First-principles data

With r²SCAN with spin-orbit coupling, we obtain for orthorhombic CsBiHgSe3 (Cmcm, orthorhombic) a band gap with spin-orbit coupling in r2SCAN of 0.77 eV.
With r²SCAN, we obtain for orthorhombic Na2PdAs2 (Cmcm, orthorhombic) a density of 4.40 g/cm³ and a cohesive energy of 2.93 eV/atom.
Calculations on tetragonal KNa2BN2 (I4/mmm, tetragonal) with phonons at Γ and the response to a field (r²SCAN) yield a static permittivity, as AMSET was given it of 8.9 and a polar phonon's effective energy of 35 meV.
Calculations on rhombohedral Ti2CSb2 (R-3m, rhombohedral) with r²SCAN+rVV10 yield an energy of formation of -0.56 eV per atom.
Calculations on CaCd2P2 (P-3m1) (temperature: 300) with Boltzmann equation in PET-MAD, on a structure that the potential relaxed and DFT didn't yield a mean lattice thermal conductivity at 300 K by the Boltzmann equation in a learned potential of 3.55 W/(m K), a lattice thermal conductivity in its best direction at 300 K by the Boltzmann equation in a learned potential of 3.66 W/(m K), a lattice thermal conductivity in its worst direction at 300 K by the Boltzmann equation in a learned potential of 3.34 W/(m K), a ratio of the best direction's lattice thermal conductivity to the worst's at 300 K by the Boltzmann equation in a learned potential of 1.10, a mean lattice thermal conductivity with one isotope of each element at 300 K by the Boltzmann equation in a learned potential of 3.61 W/(m K) and a mean width of the phonons, as a share of their frequency, at 300 K by the Boltzmann equation in a learned potential of 2.2 %.
With HSE, we obtain for orthorhombic SrLu2Al2O7 (Ima2, orthorhombic) a calculated least direct gap of 5.79 eV.
With r²SCAN, we obtain for orthorhombic Cs2Pb2ClF5 (Imm2, orthorhombic) an electronic permittivity of 2.93.
Calculations on orthorhombic RbSnCl3 (rubidium tin trichloride) (Cmcm, orthorhombic) with r²SCAN+rVV10 with independent particles and HSE06's gap yield an electronic permittivity by independent particles of 3.90, a Abbe number of 12.8, a spread of the onset of absorption between polarisations of 0.70 eV, a limiting solar efficiency of a film 500 nm thick of 1.8 % and an absorption coefficient at 589 nm of 0.00 per μm.